- MgFeV$_4$O$_{12}$ (C2/c): r2SCAN+U G 27 GPa, Young's modulus E 68 GPa
- FePt$_2$SbO$_8$ (Imm2): r2SCAN+U total magnetic moment per atom 0.00 μB/atom
- Ca2CuOsO6 (P-1): r2SCAN+U E$_f$ -2.06 eV atom⁻¹
- CaLa$_2$Si$_2$S$_2$ (R-3m): r2SCAN phonon contribution to the resistivity at T = 300 K along the best-conducting axis 20.64 μΩ·cm
- Ni3Ti-type ZrPd$_3$ (0001) surface: r2SCAN+rVV10 surface energy 2.04 J/m2
- Sc2HfAu3 (Cmmm), no spin: r2SCAN atomic volume 19.4 A^3/atom
- CsMnGaF$_7$ (C2), temperature: 300: Boltzmann equation in r2SCAN+U average frequency-normalised phonon broadening at 300 K at the r2SCAN+U level 4.3 %, κ$_C$/(κ$_P$ + κ$_C$) at T = 300 K (r2SCAN+U phonon BTE) 47.81 %
- ScTi$_3$C$_4$ (Pm-3m): r2SCAN r2SCAN square-wire resistivity ρ (w = 8 nm, T = 300 K) 20.8 μΩ·cm
- Cu$_2$SiO$_4$ (I4$_1$/amd), temperature: 300: HSE06 (remark: without scattering by spins) lattice thermal conductivity along the most conductive direction at 300 K from the Boltzmann transport equation with HSE06 25.90 W m-1 K-1, mean phonon thermal conductivity κ$_{ph}$ at 300 K for isotopically pure material (Boltzmann transport, HSE06) 19.57 W m-1 K-1, lattice thermal conductivity κ$_a$ at 300 K (Boltzmann transport, HSE06 hybrid functional) 25.90 W m-1 K-1, κ$_L$ along b at 300 K (BTE, HSE06) 25.90 W m-1 K-1, c-axis lattice thermal conductivity at 300 K from the Boltzmann transport equation with HSE06 5.57 W m-1 K-1
- AlCrV$_2$O$_8$ (C2/m): r2SCAN+U G 70 GPa, Young's modulus E 174 GPa
- AlVWO$_6$ (Cmmm): r2SCAN+U B$_0$ 231 GPa
- Mg$_5$SiSb$_2$ (R-3m): r2SCAN+rVV10 B$_0$ 51 GPa